With rev-vdW-DF2, we obtain for a single Co adatom on θ-TaN(0001) carrying a complete NH layer on the next N sites (remark: an idealized termination) a minimum adatom–N distance in the ground-state adsorption geometry of 1.87 Å, an adatom height at the lowest-energy site, relative to the outermost atom of the clean surface of -0.35 Å, a Bader charge at the preferred adsorption site of 0.52 e and an absolute Hirshfeld spin moment of the adatom at its most stable site of 1.74 μ_B.

Calculations on a single Sn atom adsorbed on the pristine β-Mo2N(001) surface with rev-vdW-DF2 yield an adatom–N bond length (shortest) at the lowest-barrier diffusion transition state of 2.49 Å, a height h at the TS of the most favorable hop, above the top atom of the clean surface of 1.99 Å, a Bader charge in the transition state (TS) of the easiest hop of 0.15 e and an absolute Hirshfeld spin moment of the adatom at the saddle point of the easiest hop of 0.00 μ_B.